DFT results

Compound; Case; Theory; Remark; Result
bare Ru(0001); band of the symmetric C-H stretch of CH3 bonded to Si (one mode per cell) at the reacting site before the step SiMe3* → SiMe2* + Me* (earlier: SiMe3(NMe2) dissociates at its bond to NMe2), 1.0 nm² cell; r²SCAN+rVV10; not checked against measurements; absolute IR intensity A per cell (E-field perpendicular to the surface) 16 km/mol
α-cristobalite SiO2(101) with 4.9 single silanols per nm²; band of the antisymmetric Si-O stretch of O bonded to two Si (one mode per cell) at the reacting site after the step O-H* + SiMe3(OMe) → O-SiMe2(OMe)* + CH4, 1.6 nm² cell; r²SCAN+rVV10; "not checked against measurements; the product may have lower forms"; absolute IR intensity A per cell (E-field perpendicular to the surface) 340 km/mol
Si(100)-(2×1), with one H on each dimer atom; "band of the bend of CH bonded to two C (the 5th highest in wavenumber of 9 such; 2 modes per cell) at the reacting site after the step Si-H* + SiPh(OMe)3 → Si-SiPh(OMe)2* + MeOH, 1.2 nm² cell"; r²SCAN+rVV10; "not checked against measurements; the product may have lower forms"; absolute IR intensity A per cell (E-field perpendicular to the surface) 0.0 km/mol
hydroxylated monoclinic HfO2(-111), with 2.3 terminal OH and 2.3 bridging OH per nm²; band of the antisymmetric N-C stretch of CH3 bonded to N (one mode per cell) at the reacting site after the step O-H* + SiMe2(NMe2)2 → O-SiMe2(NMe2)* + HNMe2, 1.3 nm² cell; DFT-PBEsol; "not checked against measurements; the product may have lower forms; rough, from few k-points"; in-plane infrared intensity Ix + Iy per cell 17 km/mol
amorphous InGaZnO4 surface with 6.9 OH groups per nm²; "band of the rock of CH3 bonded to Si (mixed with the antisymmetric Si-C stretch of CH3 bonded to Si; the 3rd highest in wavenumber of 3 such; one mode per cell) at the reacting site before the step O-H* + O-SiMe2(NMe2)* → (O)2SiMe2* + HNMe2 (earlier: SiMe2(NMe2)2 binds at O-H and loses NMe2 as HNMe2), supercell cross-section 1.2 nm²"; r²SCAN+rVV10; "not checked against measurements; one small patch, and a learned potential made the glass"; absolute IR intensity A per cell (E-field perpendicular to the surface) 0.6 km/mol
bare Ir(111); "band of the wag of NH2 bonded to two Ir (the higher in wavenumber of 2 such; one mode per cell) at the reacting site after the step N2H4 → NH2* + NH2* (N2H4 dissociates at its N-N bond), 1.0 nm² cell"; r²SCAN+rVV10; "not checked against measurements; the product may have lower forms"; absolute IR intensity A per cell (E-field perpendicular to the surface) 0.1 km/mol
β-Si3N4(0001) with NH2 and NH coverages of 6.0 and 6.0 nm⁻²; band of the antisymmetric N-B stretch of BH2 bonded to B and N (2 modes per cell) at the reacting site after the step N-H* + B2H6 → N-B2H5* + H2, supercell cross-section 1.5 nm²; r²SCAN+rVV10; "not checked against measurements; the product may have lower forms"; absolute IR intensity A per cell (E-field perpendicular to the surface) 22 km/mol
hydroxylated α-Al2O3(0001), with 15.3 bridging OH per nm²; "band of the O-H stretch of OH bonded to two Al (the higher in wavenumber of 2 such; 2 modes per cell) at the reacting site before the step O-H* + RuCp2 → O-Ru(C5H5)* + CpH, 1.4 nm² cell"; DFT-PBEsol; "not checked against measurements; rough, from few k-points"; in-plane infrared intensity Ix + Iy per cell 9.3 km/mol
clean (110) surface of molybdenum; band of the C-H stretch of CH bonded to two C and two Mo (4 modes per cell) at the reacting site before the step C5H5* + H* → CpH (earlier: CpH dissociates at a bond to H), supercell cross-section 1.1 nm²; rev-vdW-DF2; not checked against measurements; absolute IR intensity A per cell (E-field perpendicular to the surface) 1.0 km/mol
bare Al(111); band of the antisymmetric C-H stretch of CH3 bonded to N (4 modes per cell) at the reacting site before the step SiMe3* → SiMe2* + Me* (earlier: SiMe3(NMe2) dissociates at its bond to NMe2), 1.1 nm² cell; r²SCAN+rVV10; not checked against measurements; absolute IR intensity A per cell (E-field perpendicular to the surface) 11 km/mol
zinc-blende ZnS(110) with 1 ML of H2S (one per surface Zn), one-third dissociated into SH and H; "band of the S-H stretch of hydrogen-bonded SH2 bonded to Zn (the higher in wavenumber of 2 such; one mode per cell) at the reacting site after the step S-H* + MoO2Cl2 → S-MoO2Cl* + HCl, supercell cross-section 1.2 nm²"; r²SCAN+rVV10; "not checked against measurements; the product may have lower forms"; absolute IR intensity A per cell (E-field perpendicular to the surface) 10 km/mol